Simulation summary

COOH* → CO2* + H* on Ir(211) / rev-vdW-DF2 / O-H distance in the transition state (breaking bond) 1.42 Å / magnitude of the transition state's imaginary frequency (rigid slab) 1533 cm-1 / net Bader charge on the adsorbate in the transition state -0.37 e / zero-point correction to the forward barrier -0.21 eV
the reaction HCOOH* + O* → HCOO* + OH* on Ru(10-15) / rev-vdW-DF2 (remark: the barrier may be too low, as DFT didn't follow the whole path) / O-H distance in the transition state (breaking bond) 1.15 Å / H-O distance in the transition state (forming bond) 1.28 Å / magnitude of the transition state's imaginary frequency (rigid slab) 406 cm-1 / net Bader charge on the adsorbate in the transition state -1.00 e / zero-point correction to the forward barrier -0.08 eV
the reaction N(CH3)2* + CH3OH* → HN(CH3)2* + CH3O* on Mo(321) / rev-vdW-DF2 / O-H distance in the transition state (breaking bond) 1.01 Å / N-H distance in the transition state (forming bond) 1.91 Å / magnitude of the transition state's imaginary frequency (rigid slab) 65 cm-1 / net Bader charge on the adsorbate in the transition state -0.52 e / zero-point correction to the forward barrier -0.01 eV